First-principles data

tetragonal YCoP<sub>2</sub> (I-4m2) by PET-OMat-S (machine-learned potential) → lowest optical phonon frequency at Γ (imaginary shown as negative) 165.3 cm^-1
wurtzite InP (P63mc), +1.5% shear strain between [11-20] and [0001] by GFN1-xTB (tight binding) → lowest optical phonon frequency at Γ (imaginary shown as negative) 46.02 cm^-1
rhombohedral Sn<sub>3</sub>TeSe<sub>5</sub> (R3), -1.5% isotropic strain within the (0001) plane by LDA → lowest optical phonon frequency at Γ (imaginary shown as negative) 54.13 cm^-1
Sn3SiGe4 (Amm2), +0.5% biaxial strain in the (100) plane by r2SCAN → lowest optical phonon frequency at Γ (imaginary shown as negative) 46.21 cm^-1